DFT results

| formula | symmetry | system | method | change of the cell's net moment with one Al atom added [μB] |
|---|---|---|---|---|
| beta-silicon nitride | - | $\mathrm{Al_{i}}$ center | r²SCAN | 1 |
| YZr3N4 | Pm-3m | interstitial Al | r²SCAN | 0.00 |